Simulation summary

Crystal & Symmetry & Functional & Result \\
\hline
Cs5Br4Cl & I4/mmm & r²SCAN+rVV10 & distance between the nearest cesium and chlorine atoms 3.49 angstrom; distance between the nearest cesium and bromine atoms 3.57 angstrom \\
LaMg₄Rh & No. 51 & r2SCAN meta-GGA & distance between the nearest lanthanum and rhodium atoms 2.60 angstrom; distance between the nearest magnesium and rhodium atoms 2.70 angstrom; first-neighbor distance r(Mg–Mg) 2.92 angstrom \\
Ta₃W & No. 10 & r2SCAN meta-GGA & distance between the nearest tantalum and tungsten atoms 2.80 angstrom \\
Ti₄Ni₂O & No. 227 & r2SCAN meta-GGA & distance between the nearest titanium and oxygen atoms 2.10 angstrom; distance between the nearest titanium and nickel atoms 2.43 angstrom \\
HfMn₂Pt₉ & No. 123 & r2SCAN meta-GGA & distance between the nearest manganese and platinum atoms 2.75 angstrom; first-neighbor distance r(Pt–Pt) 2.77 angstrom; distance between the nearest hafnium and platinum atoms 2.79 angstrom \\
Cs₄Ag₃CaF₁₂ & No. 229 & r2SCAN meta-GGA & distance between the nearest silver and fluorine atoms 2.21 angstrom; distance between the nearest calcium and fluorine atoms 2.24 angstrom; distance between the nearest cesium and fluorine atoms 3.15 angstrom \\
CaYIrAg & No. 99 & r2SCAN meta-GGA & distance between the nearest yttrium and iridium atoms 2.87 angstrom; distance between the nearest calcium and iridium atoms 3.05 angstrom; distance between the nearest yttrium and silver atoms 3.16 angstrom \\
MgTiAu2 & Pmmm & r2SCAN meta-GGA & distance between the nearest magnesium and gold atoms 2.80 angstrom; first-neighbor distance r(Ti–Ti) 2.81 angstrom; distance between the nearest titanium and gold atoms 2.82 angstrom \\
K₃Au₃As₂ & No. 166 & r²SCAN+rVV10 & distance between the nearest gold and arsenic atoms 2.51 angstrom; distance between the nearest potassium and arsenic atoms 3.23 angstrom; distance between the nearest potassium and gold atoms 3.48 angstrom \\
Co₂NiPt & No. 25 & r2SCAN meta-GGA & distance between the nearest cobalt and nickel atoms 2.44 angstrom; first-neighbor distance r(Co–Co) 2.47 angstrom; distance between the nearest nickel and platinum atoms 2.59 angstrom \\
K2Ba2NpO6 & C2/m & r2SCAN meta-GGA & distance between the nearest neptunium and oxygen atoms 2.06 angstrom; distance between the nearest barium and oxygen atoms 2.63 angstrom; distance between the nearest potassium and oxygen atoms 2.71 angstrom \\
K₃AcU₂Te₆ & No. 12 & r²SCAN+rVV10 & distance between the nearest uranium and tellurium atoms 3.20 angstrom; distance between the nearest actinium and tellurium atoms 3.32 angstrom; distance between the nearest potassium and tellurium atoms 3.46 angstrom \\